Computed values

atomic O adsorbed on dried amorphous SiO2, with strained, exposed Si and 1.4 free OH per nm², coverage of 0.69 nm⁻² by r2SCAN+rVV10 (remark: this method missed its lab check; one small patch, and a learned potential made the glass; the surface is metastable, as it has a lower form; a bond of the surface opens) → adsorbate binding energy Eb (more negative = stronger binding) -2.49 eV, adsorption energy E_ads, with ½ E(O₂) as the adsorbate reference 0.34 eV